Calculated properties

| formula | space group | functional | volume [Å³/atom] |
|---|---|---|---|
| monoclinic ScInAl4N6 | Cm | DFT-PBE | 12.0 |